Calculated properties

Si, substitutional Nb dopant (NbSi), charge 0, spin 1/2, about D2d symmetry, nucleus: Si with 4 Si at 2.35 to 2.36 Å, 4.5 Å from the atom with the most spin, mean of 4 alike | HSE06 hybrid DFT (remark: the isotropic part lacks core polarization) | ²⁹Si isotropic hf coupling (Axx + Ayy + Azz)/3: 0.84 MHz | anisotropic part b of the silicon-29 hyperfine interaction (where A∥ = a + 2b): 0.15 MHz